1. tetragonal (P42/nmc) HfO2:Y with Y at a cation-site fraction of 6.25% and compensating V_O at an O-site fraction of 1.56%, in-plane cell vectors of the polar phase's (001) plane scaled by +3% biaxial strain, own orientation of lowest energy, one special quasi-random Hf30Y2O63 cell: HSE06 on r2SCAN+rVV10 geometries (remark: the same calculation in r2SCAN+rVV10 missed its lab check; the tetragonal cell is distorted, and is tetragonal only on average) energy relative to the polar Pca21 film -14.3 meV per formula unit